Calculated properties

EtOH adsorbed on hydroxylated anatase TiO2(001), with 4.7 terminal OH per nm², undissociated, 0.78 molecules/nm²
functional: HSE06-D3//r2SCAN+rVV10
remark: not checked against measurements; the real surface's reconstruction is left out
adsorption energy (negative if bound): -0.84 eV